Calculated properties

## (0001)-oriented wurtzite-phase ZnO, surface-hydroxylated to 5.6 bridging OH groups/nm², surface O atom (bonded to H and 2 Zn; accepting an H bond from O; 0.3 Å above the adsorbate-free surface's top heavy atom) beside intact adsorbed SiH2Cl2, at a coverage of 0.92/nm²
r2SCAN ΔSCF on r2SCAN+rVV10 geometries results
remark: its lab check passed, but had no case like this; the slab has an unscreened polarization field; at best metastable, as a reacted form is lower; a bond of the surface opens
final-state (screening) contribution to the O 1s binding energy shift from the substrate line: 1.10 eV

## ZrO<sub>2</sub> on SiO<sub>2</sub> (both amorphous), O atom (bonded to 1 H at 0.96 Å, 1 Si at 1.67 Å and 1 Zr at 2.28 Å; bonded to the added H; 1.6 Å into the amorphous SiO2 from the interface) at interstitial H (charge +1; 2.0 Å into the amorphous SiO2 from the interface) in a stack
PBEsol ΔSCF on HSE06 geometries results
remark: atoms' shifts narrowly missed their lab check; one small model of the interface
ΔE<sub>B</sub>^final(O 1s), screening term only, vs. the same atom without the defect: 0.93 eV

## Si(001)–Al<sub>2</sub>O<sub>3</sub> interface, O atom (bonded to 2 Si at 1.74 to 1.75 Å and 1 Al at 2.05 Å; 3.2 Å from the defect's centre; 0.1 Å into the amorphous Al2O3 from the interface) at an O vacancy (charge +2; 2.8 Å into the amorphous Al2O3 from the interface) in a stack
PBEsol ΔSCF on HSE06 geometries results
remark: atoms' shifts narrowly missed their lab check; one small model of the interface; includes a wider rearrangement of the stack
O 1s final-state shift, referenced to the mean peak position in the interior of the pristine amorphous Al<sub>2</sub>O<sub>3</sub>: -0.95 eV